DFT (r2SCAN) run on Hf-Zr-Pd compound HfZrPd₃ [C2/m] finished: PDOS(EF) of hafnium 5d orbitals per eV per atom of Hf = 0.87, PDOS(EF) of zirconium 4d orbitals per eV per atom of Zr = 0.98, PDOS(EF) of palladium 4d orbitals per eV per atom of Pd = 0.18
DFT (r2SCAN) run on LaRhPdSnSb [P4/nmm] finished: PDOS(EF) of lanthanum 5d orbitals per eV per atom of La = 0.72, PDOS(EF) of lanthanum 4f orbitals per eV per atom of La = 0.098, PDOS(EF) of rhodium 4d orbitals per eV per atom of Rh = 0.57, PDOS(EF) of palladium 4d orbitals per eV per atom of Pd = 0.17, PDOS(EF) of tin 5s orbitals per eV per atom of Sn = 0.078, PDOS(EF) of tin 5p orbitals per eV per atom of Sn = 0.29